First-principles data

Formula & Symmetry & System & Functional & Remark & Result \\
\hline
Co$_8$Al & I4/mmm, No. 139 & non-spin-polarized & PBEsol & - & lattice parameter a 7.304 angstrom; c-axis lattice parameter 3.443 angstrom; density ρ 9.014 g cm⁻³; average nearest-neighbor distance 2.378 angstrom \\
UCdO$_4$ & R$\bar{3}$m, No. 166 & (0001) biaxial strain, ε = +3% & HSE06+BSE & doubtful & exciton binding energy (lowest direct state) 0.598 eV; optical gap (lowest bright exciton) 3.144 eV; refractive index at 589 nm including excitonic effects 2.649 \\